Simulation summary

SiO2 (amorphous, dried, strained and exposed Si, free OH: 1.4/nm²), C atom (bonded to 2 H and 2 C; the higher in binding energy of 2 such) of intact adsorbed BuSH, 0.69 nm⁻² coverage
functional: HSE06 ΔSCF on r2SCAN+rVV10 geometries
remark: not checked against measurements; one small patch, and a learned potential made the glass; the surface is metastable, as it has a lower form
core-level C 1s binding-energy shift (relative to C bonded to 2 H and 2 C in gaseous BuSH, 1.52 and 1.53 Å from its heavy neighbours): 0.58 eV

dimerized Si(100) (2×1) fully covered by OH/H pairs, one per dimer, with the OH groups in line along one side of the row, C atom (bonded to H, 2 C and Mg; one of 10 alike) of intact adsorbed MgCp2, 0.85 nm⁻² coverage
functional: HSE06 ΔSCF on r2SCAN+rVV10 geometries
remark: not checked against measurements
C 1s core-level shift with respect to C bound to H, 2 C and Mg in gas-phase magnesocene: -1.75 eV